| Formula | Symmetry | Case | Method | Remark | Result |
|---|---|---|---|---|---|
| Zn₆S₃Se₂Te | R3m | shear strain of +4.5% between the [0001] and [11̄00] directions | DFT-PBEsol | - | E(ε) − E(0) 3.395 meV atom⁻¹; shearing stress (τ) 1.103 GPa |
| CuSnO₂ (copper tin oxide) | C2/m | -4.5% biaxial strain in (010), no Poisson relaxation | r²SCAN+D3(BJ) | doubtful | E(ε) − E(0) 27.56 meV atom⁻¹ |
| NaIn₄I₅ (sodium indium iodide) | R3̄m | (0001)-plane biaxial strain: +1.2% | PET-OMat-S (machine-learned potential) | - | E(ε) − E(0) 0.482 meV atom⁻¹; average of the two in-plane principal stresses (tension taken as positive) 0.147 GPa |
| rutile SnO₂ | - | (100)-plane biaxial strain: -3% | rigid-ion Morse (force field) | - | E(ε) − E(0) 22.87 meV atom⁻¹; average of the two in-plane principal stresses (tension taken as positive) -10.43 GPa |
| RaAg2SiS4 | I222 | +3.6% shear strain between [010] and [001] | PET-MAD-S 1.6+D3(BJ) (machine-learned potential) | doubtful | E(ε) − E(0) 1.189 meV atom⁻¹; shearing stress (τ) 0.551 GPa |
| Zr-Ta-Nb compound ZrTaNb₆ | Amm2 | shear strain of +3.6% between the [001] and [010] directions | PET-OMAD-S (machine-learned potential) | - | E(ε) − E(0) 0.921 meV atom⁻¹; shearing stress (τ) 0.458 GPa |
| Ti-Co-Pt compound TiCo₄Pt | F4̄3m | -1.5% biaxial strain in (111), no Poisson relaxation | DFT (LDA) | - | E(ε) − E(0) 9.350 meV atom⁻¹; average of the two in-plane principal stresses (tension taken as positive) -9.252 GPa |
| NaAuO₂ (sodium gold oxide) | Cmcm | [010] axis strained uniaxially by +2% | AM05 | - | E(ε) − E(0) 1.925 meV atom⁻¹; stress along the uniaxial loading direction (positive for tension) 1.915 GPa |